DFT results

PBEsol on HSE06 geometries predicts that a substitutional S impurity paired with a substitutional N impurity in Si (charge 0, spin 1/2, about C3v symmetry, nucleus: S with 3 Si at 2.31 Å, part of the defect, 2.31 Å from the atom with the most spin) (remark: the cell is far too small for this state; sensitive to the k-mesh; the isotropic part lacks core polarization) has an A$_{iso}$(³³S) of 107 MHz and a uniaxial hyperfine constant (A∥ − a)/2 of sulfur-33 of 0.58 MHz.
HSE06 hybrid DFT gives S incorporated on the O sublattice paired with Hf incorporated on the Si sublattice in α-quartz SiO$_2$ (P3$_2$21, No. 154) (charge -1, spin 1/2, about C1 symmetry, nucleus: S with 1 Si at 2.06 Å and 1 Hf at 2.42 Å, part of the defect, 2.42 Å from the atom with the most spin) (remark: this charge is never the stable one; the isotropic part lacks core polarization) an A$_{iso}$(³³S) of 11.2 MHz and a uniaxial hyperfine constant (A∥ − a)/2 of sulfur-33 of 13.1 MHz.
r²SCAN on HSE06 geometries gives S on N's site next to interstitial H in BN (F-43m) (charge +1, spin 1/2, about Cs symmetry, nucleus: S with 4 B at 1.72 to 1.80 Å, part of the defect, 1.72 Å from the atom with the most spin) (remark: this charge is never the stable one; the isotropic part lacks core polarization) an A$_{iso}$(³³S) of -14.3 MHz and a uniaxial hyperfine constant (A∥ − a)/2 of sulfur-33 of -1.42 MHz.
DD-PBE0 on HSE06 geometries gives a Zn vacancy paired with S incorporated on the O sublattice in ZnO (charge -1, spin 1/2, about Cs symmetry, nucleus: S with 3 Zn at 2.30 to 2.31 Å, part of the defect and with the most spin) (remark: this charge is never the stable one; the isotropic part lacks core polarization) an A$_{iso}$(³³S) of 87.8 MHz and a uniaxial hyperfine constant (A∥ − a)/2 of sulfur-33 of 54.8 MHz.
DD-PBE0 on HSE06 geometries predicts that Zr incorporated on the Hf sublattice paired with S incorporated on the O sublattice in monoclinic HfO$_2$ (P2$_1$/c, No. 14) (charge -1, spin 1/2, on the O site with 3 Hf at a mean 2.08 Å, about C1 symmetry, nucleus: S with 3 Hf at 2.37 to 3.06 Å, 1 Zr at 2.40 Å and 2 O at 2.68 to 2.70 Å, part of the defect, 2.4 Å from the atom with the most spin) (remark: the isotropic part lacks core polarization) has an A$_{iso}$(³³S) of -5.10 MHz and a uniaxial hyperfine constant (A∥ − a)/2 of sulfur-33 of 0.34 MHz.
PBEsol on HSE06 geometries gives Ga on As's site next to S on As's site in zinc-blende GaAs (F-43m) (charge 0, spin 1/2, about C1 symmetry, nucleus: S with 4 Ga at 2.43 to 2.52 Å, part of the defect, 4.06 Å from the atom with the most spin) (remark: sensitive to the k-mesh; the isotropic part lacks core polarization) an A$_{iso}$(³³S) of -0.83 MHz and a uniaxial hyperfine constant (A∥ − a)/2 of sulfur-33 of 0.30 MHz.